Simulation summary

UPd₂Si₂ (space group I4/mmm); MS1; computed E_g 0.00 eV; vs lab value: band gap 0 eV (ThCr2Si2 type, a metal, no gap)
RbCsSc₂S₄ (space group P-6m2); HSE06; formation energy per atom -1.88 eV/atom